| Compound | Symmetry | Functional | Result |
|---|---|---|---|
| LiPuIr | #129 | r²SCAN | mean Bader charge (Li) 0.84 e; mean Bader charge (Pu) 1.14 e; mean Bader charge (Ir) -1.99 e |
| YScO$_{2}$S | #11 | r²SCAN | mean Bader charge (Y) 2.17 e; mean Bader charge (Sc) 2.04 e; mean Bader charge (O) -1.39 e; mean Bader charge (S) -1.44 e |
| TaNb$_{12}$Pt$_{3}$ | #47 | r²SCAN | mean Bader charge (Ta) -0.49 e; mean Bader charge (Nb) 0.57 e; mean Bader charge (Pt) -2.12 e |
| MgRuZn2 | P4/mmm | r²SCAN | mean Bader charge (Mg) 1.58 e; mean Bader charge (Ru) -0.99 e; mean Bader charge (Zn) -0.29 e |
| C$_{8}$H$_{4}$Br$_{2}$O$_{2}$ | #15 | r2SCAN+rVV10 | mean Bader charge (C) 0.23 e; mean Bader charge (H) 0.14 e; mean Bader charge (O) -1.15 e; mean Bader charge (Br) -0.05 e |
| CuZn$_{4}$ | #8 | r²SCAN | mean Bader charge (Cu) -0.25 e; mean Bader charge (Zn) 0.06 e |
| Pd$_{2}$AuIn$_{2}$ | #127 | r²SCAN | mean Bader charge (Pd) -0.55 e; mean Bader charge (Au) -0.41 e; mean Bader charge (In) 0.75 e |
| Y$_{2}$RuPd | #123 | r²SCAN | mean Bader charge (Y) 1.57 e; mean Bader charge (Ru) -1.71 e; mean Bader charge (Pd) -1.43 e |
| Mg$_{4}$NiPd$_{2}$ | #166 | r²SCAN | mean Bader charge (Mg) 1.52 e; mean Bader charge (Ni) -1.13 e; mean Bader charge (Pd) -2.47 e |
| ScAg$_{2}$Bi | #123 | r²SCAN | mean Bader charge (Sc) 1.50 e; mean Bader charge (Ag) -0.37 e; mean Bader charge (Bi) -0.77 e |
| BeB$_{2}$H$_{6}$ | #72 | r2SCAN+rVV10 | mean Bader charge (Be) 1.70 e; mean Bader charge (B) 1.03 e; mean Bader charge (H) -0.63 e |
| Sc$_{6}$ZnBi$_{2}$ | #189 | r²SCAN | mean Bader charge (Sc) 1.21 e; mean Bader charge (Zn) -2.88 e; mean Bader charge (Bi) -2.18 e |